Simulation summary

Q: What does r2SCAN+rVV10 give for the band of the O-H stretch of weakly hydrogen-bonded OH bonded to Ga (one mode per cell) at the reacting site before the step O-SiH2(NHtBu)* + H2O → O-SiH2(OH)* + tBuNH2 (earlier: SiH2(NHtBu)2 binds at O-H and loses NHtBu as tBuNH2) on amorphous InGaZnO4 with 6.9 OH/nm² (1.2 nm² cell) (remark: such values missed their lab check in r2SCAN+rVV10; one small patch, and a learned potential made the glass; rough for a hydrogen-bonded group)?
A: The band position with Morse anharmonic correction is 3630 cm^-1.

Q: What does r2SCAN+rVV10 give for the band of the O-H stretch of weakly hydrogen-bonded OH bonded to Si (the lower in wavenumber of 2 such; one mode per cell) at the reacting site after the step Mg-O-H* + HfCl4 → Mg-O-HfCl3* + HCl (earlier: MgCp2 binds at O-H and loses Cp as CpH, then H2O replaces the grafted group's Cp with OH, releasing CpH) on Q³ α-cristobalite SiO2(101) surface (4.9 SiOH nm⁻²) (1.6 nm² cell) (remark: such values missed their lab check in r2SCAN+rVV10; the product may have lower forms; rough for a hydrogen-bonded group)?
A: The band position with Morse anharmonic correction is 3477 cm^-1.